DFT (r2SCAN) run on CaAu₂Al [Pnma] finished: interband contribution to ε2 at 3 eV = 8.8, interband contribution to ε2 at 5 eV = 5.8
DFT (r2SCAN) run on ScCoGa₂ [Cmcm] finished: interband contribution to ε2 at 0.5 eV = 55, interband contribution to ε2 at 0.75 eV = 38, interband contribution to ε2 at 1 eV = 20, interband contribution to ε2 at 1.25 eV = 15, interband contribution to ε2 at 1.5 eV = 21, interband contribution to ε2 at 2 eV = 18
DFT (r2SCAN) run on Hf3Zr4 [P63/m] finished: interband contribution to ε2 at 0.5 eV = 25, interband contribution to ε2 at 0.75 eV = 51, interband contribution to ε2 at 1 eV = 43, interband contribution to ε2 at 1.25 eV = 33, interband contribution to ε2 at 1.5 eV = 35, interband contribution to ε2 at 2 eV = 28
DFT (r2SCAN) run on YMg2S3 [P-3m1] finished: interband contribution to ε2 at 3 eV = 0.54, interband contribution to ε2 at 5 eV = 3.0
DFT (r2SCAN) run on MnNb4S8 [P63/mmc] finished: interband contribution to ε2 at 0.5 eV = 15, interband contribution to ε2 at 0.75 eV = 6.8, interband contribution to ε2 at 1 eV = 2.8, interband contribution to ε2 at 1.25 eV = 1.8, interband contribution to ε2 at 1.5 eV = 2.6, interband contribution to ε2 at 2 eV = 5.5
DFT (r2SCAN) run on La₅PdGa₄ [P4/mmm] finished: interband contribution to ε2 at 3 eV = 9.6, interband contribution to ε2 at 5 eV = 7.6
DFT (r2SCAN) run on Ba₂Ag₂Sn [C2/c] finished: interband contribution to ε2 at 3 eV = 8.1, interband contribution to ε2 at 5 eV = 4.6
DFT (r2SCAN) run on Zr₂Pd₂Zn₃ [C2/m] finished: interband contribution to ε2 at 0.5 eV = 60, interband contribution to ε2 at 0.75 eV = 52, interband contribution to ε2 at 1 eV = 40, interband contribution to ε2 at 1.25 eV = 33, interband contribution to ε2 at 1.5 eV = 27, interband contribution to ε2 at 2 eV = 17
DFT (r2SCAN) run on La₃RhGa₃Ge₂ [P6̄2m] finished: interband contribution to ε2 at 3 eV = 20, interband contribution to ε2 at 5 eV = 7.0
DFT (r2SCAN) run on ScCo₂Ga₃ [P6/mmm] finished: interband contribution to ε2 at 3 eV = 15, interband contribution to ε2 at 5 eV = 10
DFT (r2SCAN) run on Ca₂Ag₅Ga₂ [P4/mmm] finished: interband contribution to ε2 at 0.5 eV = 76, interband contribution to ε2 at 0.75 eV = 43, interband contribution to ε2 at 1 eV = 30, interband contribution to ε2 at 1.25 eV = 19, interband contribution to ε2 at 1.5 eV = 20, interband contribution to ε2 at 2 eV = 11
DFT (r2SCAN) run on WNi₉Sn₂ [P4/mmm] finished: interband contribution to ε2 at 3 eV = 15, interband contribution to ε2 at 5 eV = 8.2
DFT (r2SCAN) run on Zr₃RuN [Cmcm] finished: interband contribution to ε2 at 0.5 eV = 70, interband contribution to ε2 at 0.75 eV = 42, interband contribution to ε2 at 1 eV = 35, interband contribution to ε2 at 1.25 eV = 29, interband contribution to ε2 at 1.5 eV = 27, interband contribution to ε2 at 2 eV = 20
DFT (r2SCAN) run on Y₂NiZnSi₂ [Pmm2] finished: interband contribution to ε2 at 0.5 eV = 42, interband contribution to ε2 at 0.75 eV = 32, interband contribution to ε2 at 1 eV = 28, interband contribution to ε2 at 1.25 eV = 24, interband contribution to ε2 at 1.5 eV = 22, interband contribution to ε2 at 2 eV = 8.9
DFT (r2SCAN) run on RhGa₂ [Pnma] finished: interband contribution to ε2 at 0.5 eV = 9.2, interband contribution to ε2 at 0.75 eV = 13, interband contribution to ε2 at 1 eV = 10, interband contribution to ε2 at 1.25 eV = 14, interband contribution to ε2 at 1.5 eV = 17, interband contribution to ε2 at 2 eV = 19
DFT (r2SCAN) run on CaAg5Zn2 [Immm] finished: interband contribution to ε2 at 0.5 eV = 94, interband contribution to ε2 at 0.75 eV = 65, interband contribution to ε2 at 1 eV = 42, interband contribution to ε2 at 1.25 eV = 27, interband contribution to ε2 at 1.5 eV = 16, interband contribution to ε2 at 2 eV = 6.6